DFT results

| compound | case | method | remark | result |
|---|---|---|---|---|
| sublimation 1/2 Cu2(iPr-guan)2(s) → CuC9H20N3(g) | crystallizing as discrete molecules in C2221, with Z = 2 for the primitive cell | r2SCAN-D4//rev-vdW-DF2 | the same calculation in rev-vdW-DF2 missed its lab check on differences between like compounds | electronic energy change on sublimation (no vibrational terms) 300.9 kJ/mol; molar sublimation enthalpy Δ_subH_m(298 K) 294.2 kJ/mol |
| breakup of surface-bound TiNCl3 into surface-bound TiCl3 and N fragments on (100)-oriented, N/Ti-terminated TiN | - | rev-vdW-DF2 | this method missed its lab check | activation energy from the adsorbed reactant 2.46 eV |